Calculated properties

r²SCAN+rVV10 gives the reaction Sn-O-H* + Sn(NMe2)4 → Sn-O-Sn(NMe2)3* + HNMe2 (next cycle's ligand exchange; following O-H* + SnCl4 → O-SnCl3* + HCl and then O-SnCl3* + H2O → O-SnCl2(OH)* + HCl and then O-SnCl2(OH)* + H2O → O-SnCl(OH)2* + HCl and then O-SnCl(OH)2* + H2O → O-Sn(OH)3* + HCl; the grafted Sn is bonded to one O and one OH of the surface) on α-cristobalite SiO2(101) slab with 4.9 single Si–OH groups per square nanometer of surface (1.63 nm² cell) (remark: the starting surface has a lower form) an E_HOMO − E_vac of the slab before the reaction step of -7.86 eV, an E_LUMO of the slab vs. vacuum (before the step) of -2.91 eV and an out-of-plane dipole moment change per cell from the starting surface to the transition state (outward positive) of 0.46 e Å.